1. Mg3Cd2Zn3O8 (P3m1), neutral Zn_Cd (site 1 of 2), pure-element reservoirs, 64-atom supercell: r2SCAN formation energy -1.14 eV
2. K2SCl6 (Fm-3m), neutral V_Cl, pure-element reservoirs, 36-atom supercell: SevenNet-0 (machine-learned potential) formation energy 0.41 eV
3. BaGaAl (P4/nmm), neutral Ga_Al, pure-element reservoirs, 24-atom supercell: OFR2 (remark: doubtful: it includes the strain energy of another functional's geometry) formation energy -0.08 eV
4. Ga6NP5 (P3m1), neutral V_Ga (site 2 of 6), pure-element reservoirs, 48-atom supercell: PBEsol+D3(BJ) (remark: doubtful: it includes the strain energy of another functional's geometry) formation energy 4.04 eV
5. Hf2Pd (Fd-3m), neutral V_Pd, 24-atom simulation cell, Pd-rich chemical potentials: HSE06 (remark: doubtful: it includes the strain energy of another functional's geometry) formation energy 3.62 eV
6. Ga4NP2As (Pmm2), neutral P-on-N antisite, 32-atom cell, from the pure elements: PBEsol formation energy -0.87 eV
7. BaMg2PtAu (I4mm), neutral Pt_Au, pure-element reservoirs, 25-atom supercell: SevenNet-0 (machine-learned potential) formation energy -0.43 eV
8. Ca6Zn5Sn (Immm), neutral V_Zn (site 2 of 3), pure-element reservoirs, 24-atom supercell: PBEsol formation energy 0.66 eV